Computed values

Task: estimate the r²SCAN result for tetragonal V2Ru3Zn (space group P4/mmm) (-1.6% uniaxial strain parallel to [001]).
Answer: mean atomic volume 13.3 Å³ per atom